DFT results

| Crystal | Symmetry | System | Functional | Mean NN distance [Å] | Film thickness measured between the outermost atomic centers [Å] | min. internuclear distance [Å] |
|---|---|---|---|---|---|---|
| HfSiC2 | R3m | (11-20) surface plane, 9.8 Å thick | DFT-PBEsol | 1.927 | 8.561 | 1.813 |